layered hexagonal (held flat) GaN with Zn on 8.33% of the cation sites and Hf on 8.33% of the cation sites, clamped to the wurtzite phase's (0001) plane at +2% biaxial strain, one quasi-random Ga40Zn4Hf4N48 cell; r²SCAN+rVV10 (remark: not checked against measurements); energy relative to the wurtzite film: 359.3 meV per formula unit
polar orthorhombic HfO2 (space group Pca2_1) with 6.25% of the cations replaced by Sr and 12.5% by Nb, fully relaxed, single Hf26Nb4Sr2O64 SQS; DFT-HSE06 (remark: not checked against measurements); computed band gap (counting any defect levels): 4.69 eV